{"compound": "Sc2InN", "space_group": "R-3m", "method": "PBEsol", "electronic density of states near the Fermi level (within about 0.2 eV) [states/eV per atom]": 0.524, "mean magnitude of the group velocity on the Fermi surface [10⁵ m/s]": 4.513, "G_VRH [GPa]": 69.98, "VRH Young's modulus [GPa]": 172.6, "C11 [GPa]": 220.7, "C12 [GPa]": 61.74}